{"compound": "F-43m GaAs host with germanium incorporated at 3.7% of the gallium lattice positions (8.1×10²⁰ cm⁻³)", "system": "periodically repeated neutral dopants, lattice constants fixed at the undoped r2SCAN values, no SOC", "method": "HSE06 on r2SCAN geometries", "remark": "not checked against measurements", "energy of the conduction valley at L relative to the band edge (undoped host) [eV]": 0.405}
{"compound": "first transition state for Ga–As bond cleavage in Ga(OH)₂(H₂O)-AsH₂ (GaAs cluster model) by H₃PO₄ in water", "system": "1 further explicit water, etchant at 1 mol/L, a path on which the metal first binds the new group; at this point: Ga-O forms", "method": "ωB97M-V/SMD//B3LYP-D4", "Ga-As Wiberg bond order (bond to the leaving group)": 1.02, "intrinsic atomic orbital charge on the central Ga [e]": 1.07, "intrinsic atomic orbital charge on the leaving As [e]": -0.05, "Ga-O Wiberg bond order (forming bond)": 0.10}
{"compound": "cubic Al₃Li", "space_group": "No. 221", "system": "off-stoichiometric, +0.2 at.% Al", "method": "PBEsol + dilute-defect thermodynamics", "remark": "the same calculation in r2SCAN missed its lab check on diffusion in compounds", "effective activation energy at 300 °C of diffusion by the Al vacancy, formation plus migration [eV]": 1.63, "effective activation energy at 300 °C of diffusion by the Al antisite-vacancy pair, formation plus migration [eV]": 1.94, "effective activation energy at 300 °C of diffusion by the Li antisite-vacancy pair, formation plus migration [eV]": 1.92, "effective activation energy at 300 °C of diffusion by the divacancy, formation plus migration [eV]": 2.06, "effective activation energy at 300 °C of diffusion by the Al interstitial, formation plus migration [eV]": 2.55, "effective activation energy at 300 °C of diffusion by the Li interstitial, formation plus migration [eV]": 2.24}
{"compound": "4H-SiC(000-1), otherwise H-terminated", "system": "reaction C2H2(g) → C2H2* (addition to dangling bonds; one C atom bonds to the bare site) at a bare C atom, H on an adjacent C, 0.98 nm² surface cell", "method": "HSE06-D3(BJ)//r2SCAN+rVV10 with a CCSD(T) cluster correction", "remark": "not checked against measurements", "adsorption energy before reaction (negative if bound) [eV]": -0.25, "reaction energy (from the separated reactants to the product) [eV]": -1.24}
{"compound": "HF₂⁻-mediated Y–O bond scission in the Y₂O₃ model cluster YF₂(H₂O)-OY(OH)₂(H₂O) in water", "system": "3 extra explicit H2O, [etchant] = 1 M, incoming ligand coordinates to the metal first", "method": "ωB97M-V/C-PCM//B3LYP-D4", "remark": "this method missed its lab check; the change with temperature is unreliable; rough, as its top isn't a saddle; the metal has fewer neighbors than in many solids, so may react far more easily than its film; the metal may hold too few waters; ωB97M-V's barriers on metals are below measured ones; forms with a further bridge, which can be much lower, were left out", "log10 of the Eyring rate per bond in s⁻¹ (80 °C, 1 mol/L of etchant)": 4.1}
{"compound": "bare TiN(100)", "system": "reaction Ru(tmm)(CO)3 → Ru(tmm)(CO)2* + CO* (Ru(tmm)(CO)3 = tricarbonyl(trimethylenemethane)ruthenium) at a full inhibitor layer of butanethiol (bound by BuSH → C4H9S* + ½ H2; 5.6 per nm²), less one molecule per cell,, 1.78 nm² cell", "method": "optB88-vdW//r2SCAN+rVV10", "remark": "not checked against measurements; a structure isn't fully relaxed; from a constrained structure, not a true saddle; the inhibitors move aside, over an unknown barrier; the reference layer relaxed to a lower form; the true top may be higher", "transition-state energy (relative to the separated reactants) [eV]": 2.14, "activation barrier (from the adsorbed state) [eV]": 2.75, "shift of the transition-state energy by the inhibitor (inhibited less uninhibited surface, each at its best site) [eV]": 2.72}
{"compound": "gas-phase dissociation OsMe3⁻ → OsMe2⁻ + CH3", "method": "ωB97M-V//ωB97X-D3(BJ)", "remark": "not checked against measurements", "dissociation energy at 0 K [eV]": 2.17}
{"compound": "single Rh adatom at an A-type step on Rh(111) with 50% Sb in the edge row, at every other site", "method": "transition-state theory on r2SCAN+rVV10 with PBEsol's prefactor", "remark": "this method missed its lab check on barriers; the adatom is metastable, as it's lower once it enters or rearranges the surface; the slab's magnetism may be an artefact; the added element's arrangement is assumed; only a scale, as the barrier is under 3 kT", "rate per path of hopping on the terrace (250 °C) [s⁻¹]": 1.6e+11, "rate per path of hopping on the terrace (400 °C) [s⁻¹]": 2.8e+11}
{"compound": "sinoite (Si₂N₂O)", "system": "iron-for-silicon substitution, charge -1, spin 5/2, about C1 symmetry, nucleus: Fe with 1 O at 1.82 Å and 3 N at 1.89 to 1.91 Å, part of the defect and with the most spin", "method": "r2SCAN on HSE06 geometries", "net spin on the atom (in its Voronoi cell) [electrons]": 4.033}
{"compound": "[Ru(NO₃)₂(H₂O)₄]+ in aqueous media", "system": "octahedral, doublet, ligand bound by 2 O; ligand, in any protonation state: nitrate", "method": "B3LYP-D4/C-PCM with no outer waters", "highest harmonic wavenumber [cm-1]": 3779}
{"compound": "(-111)-oriented monoclinic HfO₂ after surface hydroxylation (2.3 × 10¹⁴ terminal and 2.3 × 10¹⁴ bridging OH groups/cm²)", "system": "C atom (bonded to 2 H and 2 C; one of 2 alike) of intact adsorbed BuSH, coverage = 0.76/nm2", "method": "r2SCAN ΔSCF on r2SCAN+rVV10 geometries", "remark": "its lab check passed, but had no case like this", "core-level C 1s binding energy (from the vacuum level of the adsorbate-free surface, calibrated to one measured line) [eV]": 289.89}
{"compound": "gaseous Mn(iPr-amd)", "system": "name: (N,N'-diisopropylacetamidinato)manganese", "method": "ωB97X-D3(BJ)", "shortest Mn-N distance (center to ligand) [Å]": 2.119, "longest Mn-N distance (center to ligand) [Å]": 2.124, "N-Mn-N angle [degrees]": 63}
{"compound": "gas-phase dissociation 1,3-C4F6 → CF2CFCFCF + F", "system": "parent molecule: hexafluoro-1,3-butadiene", "method": "ωB97M-V//ωB97X-D3(BJ)", "remark": "not checked against measurements", "bond dissociation energy at 0 K [eV]": 5.56}
{"compound": "B-Nb₂O₅", "system": "arsenic-for-oxygen substitution, 2-coordinate 8f site with Nb neighbors at d_mean = 1.94 Å, in the growth limit that most favors the defect, μ_As = 0 eV and μ_O = -3.19 eV taking the pure elements as zero", "method": "r2SCAN with HSE06 band edges", "remark": "a lower state may be missing; not checked against measurements", "formation energy with Fermi level at valence band top (charge +3) [eV]": -6.78, "formation energy with Fermi level at valence band top (charge +1) [eV]": 0.35, "formation energy with Fermi level at valence band top (charge 0) [eV]": 4.25, "formation energy with Fermi level at valence band top (charge -1) [eV]": 7.29}
{"compound": "one Au atom on free-standing monolayer 1H-MoS2 with one S vacancy in the upper face, at 4% biaxial tension", "system": "at the transition state for passing through", "method": "r2SCAN+rVV10", "deformation energy of the sheet [eV]": 2.81}
{"compound": "first transition state for Si–O bond cleavage in Si(OSiH₃)₂(OH)-OSiH₃ (SiO₂ cluster model) by H₃PO₄ in water", "system": "3 further explicit waters, etchant at 1 mol/L, associative path; at this point: Si-O forms and 2 H transfers", "method": "B3LYP-D4/C-PCM", "Si-O distance (bond to the leaving group) [Å]": 1.813, "magnitude of the imaginary frequency [cm-1]": 525, "Si-O distance (forming bond) [Å]": 1.885, "angle between the forming bond and the bond to the leaving group [degrees]": 177}
{"compound": "gas-phase reaction In(iPrCp) → In + iPrCp", "method": "a collision-limit estimate on CCSD(T)//PBE0-D3(BJ)", "remark": "not checked against measurements; spin-orbit coupling is treated only roughly", "log10 of an upper bound on the high-pressure rate constant in s⁻¹ (200 °C)": -16.9, "log10 of an upper bound on the high-pressure rate constant in s⁻¹ (300 °C)": -11.0, "log10 of an upper bound on the high-pressure rate constant in s⁻¹ (400 °C)": -6.9}
{"compound": "bare Cu(100) following hydrogen adsorption, 11.8 × 10¹⁴ cm⁻² H added", "system": "A = 1.01 nm² per surface cell", "method": "r2SCAN+rVV10", "mean Bader charge (added H bonded to 3 Cu) [e]": -0.32, "mean H-Cu bond length (added H bonded to 3 Cu) [Å]": 1.739}
{"compound": "anatase TiO₂ (001) (bulk I41/amd, free-standing slab, 6 cation layers)", "system": "2×2 slab model with a 57 Å² cross section, 3 H₂O added to each of its two faces", "method": "r2SCAN+rVV10", "remark": "the same calculation in HSE06 missed its lab check; sensitive to the arrangement of H; the k-mesh can miss a band edge", "ionisation energy (from the bulk band edge, mean of both faces) [eV]": 7.13}
{"compound": "amorphous InGaZnO4 of low density (5.24 g/cm³)", "system": "In atom (bonded to 5 O; to 4 O without the defect; 2.88 Å from the defect) at interstitial H (charge -1; as a hydroxyl; nearest metals Ga at 2.6 Å, In at 2.7 Å, In at 2.7 Å, In at 2.9 Å and Zn at 3.0 Å)", "method": "DFT-r2SCAN", "remark": "not checked against measurements; a learned potential made the glass; metals trap two of the electrons, and in HSE06 such forms are almost never as stable as charge +1; includes a lasting rearrangement of the glass; without the cell's charged background, about 0.2 eV higher per unit of positive charge; with the core hole its sign may differ", "initial-state In 1s binding-energy shift (relative to its element's mean in the defect-free film) [eV]": 0.40, "initial-state In 1s binding-energy shift (relative to the same atom without the defect) [eV]": 0.05}
{"compound": "dissociative electron capture by gaseous AlF₂Br to give AlF₂⁻ and atomic bromine", "method": "r2SCAN-D4//ωB97X-D3(BJ)", "remark": "not checked against measurements", "thermochemical threshold energy at 0 K [eV]": 2.45}
{"compound": "interstitial H in amorphous In-Ga oxide (In:Ga = 1:2)", "system": "180-atom sample no. 5, Fermi level at the conduction band minimum, against ½H2", "method": "DFT-r2SCAN", "remark": "a learned potential made the glass; the activation energy is too high, to judge by measurements", "lowest formation energy plus long-range migration barrier (charge +1) [eV]": 0.40}
{"compound": "NiAs-type PtBi", "space_group": "P63/mmc", "method": "RPBE + Boltzmann transport with electron-phonon scattering", "remark": "the same calculation in r2SCAN missed its lab check on Hall coefficients for a constant mean free path", "ordinary weak-field Hall coefficient at 295 K (negative if electron-like) (field along a) [×10⁻¹⁰ m³/C]": -1.08, "ordinary weak-field Hall coefficient at 295 K (negative if electron-like) (field along c) [×10⁻¹⁰ m³/C]": -0.918, "ordinary weak-field Hall coefficient at 295 K (negative if electron-like) (averaged over directions) [×10⁻¹⁰ m³/C]": -1.03, "phonon-limited Hall mobility at 295 K (from the means over directions) [cm²/(V s)]": 8.3}
{"compound": "cubic CdTe", "space_group": "No. 216", "system": "Ag substituting for Cd at an intrinsic stacking fault (ISF) on (111), defect charge of -1", "method": "PBEsol on r2SCAN geometries", "remark": "not checked against measurements", "segregation energy (on the site nearest the fault plane, negative if bound, from the side of the polar fault on which the guest's energy is lower) [eV]": 0.024, "segregation energy (on the lowest site near the fault, negative if bound, from the side of the polar fault on which the guest's energy is lower) [eV]": 0.010}
{"compound": "dipolar dissociation (DD) channel e⁻ + C₂H₅F → F⁻ + [C₂H₅]⁺ + e⁻ (gas phase)", "system": "parent molecule: fluoroethane", "method": "CCSD(T)//ωB97X-D3(BJ)", "remark": "not checked against measurements", "thermochemical threshold energy at 0 K [eV]": 9.54}
{"compound": "amorphous GaZnO_x (Ga/Zn = 1/1)", "system": "Zn atom (neighbours O at 1.94, 1.95, 1.98 and 2.11 Å; H at 1.90 Å; nearest metal Zn at 2.69 Å; 1.9 Å from the defect) at interstitial H (charge 0; as H on metal; nearest metals Zn at 1.7 Å, Zn at 1.9 Å, Ga at 3.1 Å, Zn at 3.4 Å and Ga at 3.6 Å)", "method": "HSE06 on r2SCAN geometries", "remark": "a learned potential made the glass; the structure isn't a minimum in HSE06; the isotropic part lacks core polarization; this form is never the stable one in HSE06", "isotropic ⁶⁷Zn hyperfine coupling [MHz]": -47.4, "principal ⁶⁷Zn hyperfine value (smallest in size) [MHz]": -39.6, "principal ⁶⁷Zn hyperfine value (middle in size) [MHz]": -45.1, "principal ⁶⁷Zn hyperfine value (largest in size) [MHz]": -57.5}
{"compound": "scandium-doped Hf₀.₅Zr₀.₅O₂ in the polar Pca2_1 phase, Sc on 6.25% of cation sites with compensating V_O on 1.56% of O sites", "system": "(001) film, ε_xx = ε_yy = 0%, single SQS cell (Hf₁₅Zr₁₅Sc₂O₆₃)", "method": "r2SCAN+rVV10", "remark": "not checked against measurements", "mean static permittivity (at fixed strain)": 22.6, "static permittivity normal to the film (at fixed strain)": 24.3, "mean optical permittivity": 4.85, "static permittivity along the long axis a (at fixed strain)": 19.8, "static permittivity along b (at fixed strain)": 23.9, "static permittivity along the polar axis c (at fixed strain)": 24.3}
{"compound": "OH-terminated amorphous Ta₂O₅ (4.7 OH nm⁻²)", "system": "reaction O-H* + HfCl4 → O-HfCl3* + HCl at a full inhibitor layer of acetic acid (bound by AcOH + OH* → C2H3O2* + H2O; 3.9 per nm²), less one molecule per cell,, slab cell with a surface area of 1.27 nm²", "method": "HSE06-D3(BJ)//r2SCAN+rVV10", "remark": "not checked against measurements; one patch of a glass that a learned potential made; the slab has a lower form", "transition-state energy (relative to the separated reactants) [eV]": -1.69, "activation barrier (from the adsorbed state) [eV]": 0.46, "shift of the transition-state energy by the inhibitor (inhibited less uninhibited surface, each at its best site) [eV]": -0.13}
{"compound": "Si₃₂P₄O₇₄ model of phosphosilicate glass with one phosphorus atom per eight silicon atoms", "system": "one N2 molecule, transition state at the bottleneck of one cell, in a ring of 9 Si, 1 P and 10 O atoms, centered 2.15 Å from the nearest atom of the unperturbed glass, shortest contact N–O 2.56 Å", "method": "r2SCAN+rVV10", "remark": "the glass is a bond-switching model", "harmonic wavenumber of the guest with the glass held still (highest mode) [cm-1]": 2490, "harmonic wavenumber of the guest with the glass held still (2nd highest mode) [cm-1]": 290, "harmonic wavenumber of the guest with the glass held still (3rd highest mode) [cm-1]": 290, "harmonic wavenumber of the guest with the glass held still (4th highest mode) [cm-1]": 170, "harmonic wavenumber of the guest with the glass held still (5th highest mode) [cm-1]": 160}
{"compound": "the gas-phase dissociation ZrF3Cl⁻ → ZrF3 + Cl⁻", "method": "ωB97M-V//ωB97X-D3(BJ)", "remark": "not checked against measurements", "dissociation energy at 0 K [eV]": 2.37}
{"compound": "elementary step MoO₂Br₂* → MoOBr₂* + O* on Zn-covered Mo(110) with 14.3 preadsorbed Zn atoms per nm²", "system": "lateral cell area: 1.12 nm²", "method": "rev-vdW-DF2", "remark": "DFT didn't follow the whole path", "Mo-O distance in the transition state (breaking bond) [Å]": 3.09, "magnitude of the transition state's imaginary frequency (rigid slab) [cm-1]": 21, "net Bader charge on the adsorbate in the transition state [e]": -1.48, "zero-point correction to the forward barrier [eV]": -0.02}
{"compound": "an O vacancy near the interface of amorphous Al2O3 on amorphous InGa3Zn2O8", "system": "1.2 Å into the amorphous Al2O3 from interface 1, total charge +2, reaction: H in the O vacancy + H on a nearby anion → the vacancy + H2", "method": "HSE06 + transition-state theory with a kT/h prefactor", "remark": "one path at one site in one model; may include a change elsewhere in the stack; not checked against measurements", "log10 of the zero-point-corrected forward rate per second (at 125 °C)": -6.4, "log10 of the zero-point-corrected forward rate per second (at 400 °C)": 1.7, "log10 of the zero-point-corrected reverse rate per second (at 125 °C)": 6.5, "log10 of the zero-point-corrected reverse rate per second (at 400 °C)": 9.4}